{"compound": "baddeleyite (ZrO2)", "system": "Zr-site Sc neighboring O-site F, charge +1, spin 1/2, on the O site with 3 Zr at a mean 2.09 Å, about C1 symmetry, nucleus: Zr with 7 O at 2.05 to 2.24 Å, 2.19 Å from the atom with the most spin", "method": "r2SCAN on HSE06 geometries", "⁹¹Zr nuclear quadrupole coupling constant (NQCC) [MHz]": -23.3, "integrated spin magnetization in the atom's Voronoi volume [electrons]": -0.016}